First-principles data

Crystal, Space group, Theory, Result
YV6Sn6, P6/mmm, r²SCAN, Vzz(Y) -1.75 ×10²¹ V/m²; electric field gradient asymmetry η at the yttrium nucleus 0.00; Vzz(V) -5.89 ×10²¹ V/m²; electric field gradient asymmetry η at the vanadium nucleus 0.96; magnitude of the V quadrupole coupling constant 7.41 MHz; max. NQR freq. (V) 1.43 MHz
Ni5(SeO3)4Br2, P-1, HSE, theoretical Eg (direct) 4.36 eV
Na2LiSnBr6, R3, r2SCAN+rVV10, volume 29.1 A^3/atom
TbAu3Al7, R-3c, r²SCAN, Tb 5d projected DOS at the Fermi level (states/eV per Tb atom) 0.28; Au 5d projected DOS at the Fermi level (states/eV per Au atom) 0.035; Al 3p projected DOS at the Fermi level (states/eV per Al atom) 0.15
SrCaCuO3, C2/m, r2SCAN shifted to the HSE06 gap, real part of the refractive index for E ∥ c at 589 nm 1.88; index of refraction for 589 nm light polarized perpendicular to the bc-plane 2.03; real part of the refractive index for E ∥ b at 589 nm 2.74
YNpAs2, P4/mmm, r²SCAN, optical reflectivity R at 450 nm 34 %; optical reflectivity R at 550 nm 33 %; optical reflectivity R at 633 nm 33 %; optical reflectivity R at 650 nm 33 %
MnNb3(PO4)6, P1, r2SCAN+U, net magnetization 0.12 μ_B/atom
BaCu2Ga, R-3m, r²SCAN, theoretical Eg 0.00 eV
CaGd2O4, Cmcm, r²SCAN, splitting between the top valence band and the next same-spin band 0.01 eV
C12H14Cl2N2OS, P-1, r2SCAN+rVV10, elastic constant C11 17.2 GPa; elastic constant C12 11.4 GPa; elastic constant C13 9.0 GPa; elastic constant C22 17.3 GPa; elastic constant C23 7.3 GPa; elastic constant C33 17.1 GPa
Hf4AuC2Sb, P-6m2, r²SCAN, volume 16.8 A^3/atom
MgTi8S16, P-3m1, r2SCAN+rVV10, L* value 69; a* -6; b* 16; C* 17